First-principles data

[r2SCAN+rVV10] hexagonal LiMnO4·3H2O (space group P63mc, hexagonal): ΔHf = -1.3 eV per atom
[DFT (r2SCAN)] La2Ir5PbB2 (space group P4/mbm): ΔHf = -0.5 eV per atom
[DFT (r2SCAN)] monoclinic Ca2CuO6Os (space group P21/c, monoclinic): ΔHf = -2.0 eV per atom
[DFT (r2SCAN)] LiLaTl (space group P-62m): ΔHf = -0.4 eV per atom
[DFT (r2SCAN)] cubic AlBrCl5Cs3 (space group F-43m, cubic): ΔHf = -2.1 eV per atom
[DFT (r2SCAN)] orthorhombic lithium tetrafluoroborate (space group F222, orthorhombic): ΔHf = -3.1 eV per atom [experimental value: LiBF4 (P3121): formation enthalpy = -1838.4 kJ/mol (298 K)]
[r2SCAN+rVV10] orthorhombic BaBi2CdNa2 (space group Pmc21, orthorhombic): ΔHf = -0.7 eV per atom
[DFT (r2SCAN)] rhombohedral Bi3Li4Sn5 (space group R3m, rhombohedral): ΔHf = -0.2 eV per atom
[DFT-PBE] hexagonal HfSb5U3 (space group P63/mcm, hexagonal): ΔHf = -0.4 eV per atom
[DFT (r2SCAN)] tetragonal CoZn (space group P4/mmm, tetragonal): ΔHf = 0.0 eV per atom
[DFT (r2SCAN)] scheelite hafnium germanate: ΔHf = -2.8 eV per atom
[r2SCAN+U] orthorhombic Fe5O8Zn (space group P2221, orthorhombic): ΔHf = -1.7 eV per atom
[rev-vdW-DF2] LaHCl (space group R-3m): ΔHf = -1.5 eV per atom
[r2SCAN+U] tetragonal MnO4Ti (space group I41/a, tetragonal): ΔHf = -2.5 eV per atom
[DFT (r2SCAN)] Ra2MgReO6 (space group Fm-3m): ΔHf = -2.6 eV per atom
[r2SCAN+rVV10] AlSiSe3 (space group P-31m): ΔHf = -0.7 eV per atom
[r2SCAN+rVV10] Sc2GeF8 (space group C2/m): ΔHf = -3.7 eV per atom
[DFT (r2SCAN)] cubic BaCrO6SrW (space group F-43m, cubic): ΔHf = -2.8 eV per atom
[r2SCAN+rVV10] Cs3Zn4Sb5O18 (space group C2): ΔHf = -1.7 eV per atom
[DFT (r2SCAN)] orthorhombic Ca2ClO4V (space group Pbcm, orthorhombic): ΔHf = -3.1 eV per atom
[r2SCAN+rVV10] cubic Br3CsTl (space group Fm-3m, cubic): ΔHf = -1.3 eV per atom
[DFT (r2SCAN)] hematite (ferric oxide): ΔHf = -1.5 eV per atom [experimental value: formation enthalpy = -824.2 kJ/mol, or -1.708 eV/atom (haematite, 298.15 K)]
[r2SCAN+rVV10] BaPdF4 (space group P42/mmc): ΔHf = -2.8 eV per atom
[r2SCAN+U] K2NaTiF6 (space group Immm): ΔHf = -3.4 eV per atom